DFT (LDA) gives Y-doped rutile TiO$_{2}$ with 2 Y replacing Ti and 1 O vacancy per 8 formula units (lowest-energy config. found, film: (110), biaxial strain: -2%, SG P1, axes: ideal rutile with a ≤ b) (remark: the same calculation in r2SCAN+rVV10 missed its lab check; for one orientation of the dopants; the cell is polar, so this may be a frozen ferroelectric's response; r2SCAN+rVV10 missed a lab check of how strain shifts anatase's soft mode; undoped rutile TiO2 comes out much too soft) a polar soft-mode frequency ω$_{SM}$ along a of 31 cm^-1, a soft-mode wavenumber along b of 263 cm^-1, a c-axis soft-mode frequency of 61 cm^-1, a soft-mode fraction of the ionic dielectric tensor component ε$_{ion}$,aa of 0.26, a fractional soft-mode contribution to ε$_{ion}$ along b of 0.12 and a soft-mode dielectric strength normalised to the sum over all polar phonons (E ∥ c) of 0.11.